V3Pd5 (space group Cmmm), Nb substituting for V (next to 8 Pd and 4 V), 1 in 12
functional: r2SCAN+D3(BJ)-ATM
density of states within about 0.4 eV of the Fermi level: 1.019 states/eV per atom

orthorhombic Sc₃Ni₄Ge₄ (space group No. 71), Si_Ge defect (9-fold site), 1 out of 12
functional: r2SCAN
density of states within about 0.4 eV of the Fermi level: 0.513 states/eV per atom

CrPd5P (space group P4/mmm), neutral Cr vacancy, 28-atom cell
functional: r2SCAN
density of states within about 0.4 eV of the Fermi level: 0.595 states/eV per atom
spin polarisation near the Fermi level: 48.61 %
net spin moment of the cell: 10.21 μB
largest spin moment on one atom: 3.519 μB

trigonal Ni₂Cu₄Al₉ (space group No. 164), Al_Cu[0] defect (next to 8 Al and 3 Cu), periodic cell with 45 atoms
functional: HSE06
density of states within about 0.4 eV of the Fermi level: 0.222 states/eV per atom

Nb2AlC MAX phase (space group P63/mmc), Cr substituting for Nb, 1 in 16
functional: HSE06
density of states within about 0.4 eV of the Fermi level: 0.301 states/eV per atom

Ca9Bi3N2 (space group P-3m1), neutral Ca vacancy (13-fold site), 28-atom cell
functional: HSE06
density of states within about 0.4 eV of the Fermi level: 0.079 states/eV per atom

monoclinic Zr₂Ta₂WC₅ (space group No. 12), Si_C defect (next to 3 Ta and 3 Zr), 1 out of 15
functional: r2SCAN
density of states within about 0.4 eV of the Fermi level: 0.260 states/eV per atom

triclinic Pd₇Cu₄In (space group No. 2), v_Pd[0] defect (site 2 of 4), periodic cell with 24 atoms
functional: HSEsol
density of states within about 0.4 eV of the Fermi level: 0.274 states/eV per atom

tetragonal V₇Cr (space group No. 139), Ni_Cr defect, 1 out of 4
functional: optPBE-vdW
density of states within about 0.4 eV of the Fermi level: 1.417 states/eV per atom

trigonal Nb₂WAlC₂ (space group No. 156), v_W[0] defect (6-fold site), periodic cell with 48 atoms
functional: PBEsol
density of states within about 0.4 eV of the Fermi level: 0.345 states/eV per atom

TaAl2 (space group Pnma)
functional: r2SCAN
density of states within about 0.4 eV of the Fermi level: 0.369 states/eV per atom

monoclinic TiMo₆Co (space group No. 12), v_Mo[0] defect (next to 1 Co, 10 Mo and 3 Ti), periodic cell with 24 atoms
functional: r2SCAN+rVV10
density of states within about 0.4 eV of the Fermi level: 0.835 states/eV per atom
spin polarisation near the Fermi level: 7.74 %
net spin moment of the cell: 6.298 μB
largest spin moment on one atom: 1.848 μB

trigonal Sc₆PdSi₂ (space group No. 157), As_Si defect, 1 out of 6
functional: HSE06
remark: doubtful: the cells may differ in a second way, such as a distortion that only some of them made, so their differences needn't come from the stated change
density of states within about 0.4 eV of the Fermi level: 0.757 states/eV per atom

monoclinic Ti₅Pd (space group No. 10)
functional: PBEsol
density of states within about 0.4 eV of the Fermi level: 1.448 states/eV per atom
shear modulus (Hill average): 35.76 GPa
Young's modulus (Hill average): 98.47 GPa
Poisson's ratio (Hill average): 0.377
longitudinal speed of sound in a polycrystal: 5.492 km/s
transverse speed of sound in a polycrystal: 2.442 km/s

4Hb-tantalum disulphide, Sn_Ta defect (site 2 of 2), 1 out of 12
functional: HSE06+D3(BJ)
density of states within about 0.4 eV of the Fermi level: 0.393 states/eV per atom

tetragonal Hf₂ZrNbN₄ (space group No. 123)
functional: r2SCAN
density of states within about 0.4 eV of the Fermi level: 0.381 states/eV per atom

trigonal Au₃Ag₇Zn (space group No. 143), Li_Au defect, 1 out of 9
functional: PBEsol
remark: doubtful
density of states within about 0.4 eV of the Fermi level: 0.251 states/eV per atom

trigonal HfTa₃Nb₂N₆ (space group No. 156), v_Hf[0] defect, periodic cell with 48 atoms
functional: PBEsol
density of states within about 0.4 eV of the Fermi level: 0.244 states/eV per atom

Ba2SrMg (space group P4/mmm), Ca substituting for Mg, 1 in 8
functional: HSE06
density of states within about 0.4 eV of the Fermi level: 1.060 states/eV per atom

rhombohedral ordered Zr₀.₈Ti₀.₂C (space group No. 166)
functional: HSE06
density of states within about 0.4 eV of the Fermi level: 0.110 states/eV per atom

Co2Ni2InSnSb2 (space group Pmm2)
functional: PBEsol
density of states within about 0.4 eV of the Fermi level: 0.760 states/eV per atom
shear modulus (Hill average): 56.33 GPa
Young's modulus (Hill average): 148.3 GPa
highest zone-centre vibration of the computed cell: 262.3 cm⁻¹
energy of mixing from CoNiInSb and CoNiSnSb in the Pmma structure: -0.796 meV/atom
Poisson's ratio (Hill average): 0.316

rhombohedral TaSi₆C₇ (space group No. 160), Ge_C defect (site 7 of 7), with 14.3% germanium
functional: optB88-vdW
density of states within about 0.4 eV of the Fermi level: 0.213 states/eV per atom

rock-salt indium monophosphide, W_In defect, with 6.25% tungsten
functional: HSE06
density of states within about 0.4 eV of the Fermi level: 0.257 states/eV per atom

tetragonal Sc₂MnPt₉ (space group No. 123), Hᵢ[0] defect, periodic cell with 24 atoms
functional: PBEsol
density of states within about 0.4 eV of the Fermi level: 0.635 states/eV per atom
spin polarisation near the Fermi level: 20.62 %
net spin moment of the cell: 8.114 μB
largest spin moment on one atom: 3.781 μB